First-principles data

1. near-interface Si dangling bond (back bonds: 2 N, 1 O) in Si4O5N2 on Si(001), 1.9 Å into the amorphous Si4O5N2 from interface 1, total charge +1, reaction: Si-H → bare Si + H on a nearby anion: r2SCAN (remark: one path at one site in one model; not checked against measurements) energy of the final state relative to the neutral passivated site alone and a hole at the valence edge of Si 2.86 eV